At the r²SCAN level, Nb<sub>2</sub>Rh<sub>9</sub>Cu [P4/mmm] shows an EFG tensor eigenvalue V<sub>zz</sub> for Nb of -0.79 ×10²¹ V/m², an EFG asymmetry (Nb) of 0.00, an absolute value of eQV_zz/h at the niobium nucleus of 6.13 MHz, a highest NQR transition frequency for Nb of 1.02 MHz, an EFG tensor eigenvalue V<sub>zz</sub> for Cu of 0.76 ×10²¹ V/m² and an EFG asymmetry (Cu) of 0.00. According to r²SCAN, HfNbPt<sub>4</sub> [C2/m] has an interband part of Im ε(ω) at a photon energy of 3 eV of 25 and an interband part of Im ε(ω) at a photon energy of 5 eV of 13. At the r²SCAN+rVV10 level, Y<sub>5</sub>Te<sub>3</sub> [P6<sub>3</sub>/mcm] shows an interband part of Im ε(ω) at a photon energy of 0.5 eV of 65, an interband part of Im ε(ω) at a photon energy of 0.75 eV of 46, an interband part of Im ε(ω) at a photon energy of 1 eV of 35, an interband part of Im ε(ω) at a photon energy of 1.25 eV of 24, an interband part of Im ε(ω) at a photon energy of 1.5 eV of 20 and an interband part of Im ε(ω) at a photon energy of 2 eV of 12. According to r²SCAN, Sr2AlTaO6 [P4/mmm] has a first-order pressure coefficient of the electronic gap of -9.3 meV/GPa, a calculated volume deformation potential of the band gap a<sub>V</sub> of 1.72 eV, a calculated a<sub>V</sub> (lowest direct gap) of 1.80 eV and a bulk modulus of elasticity of 185 GPa.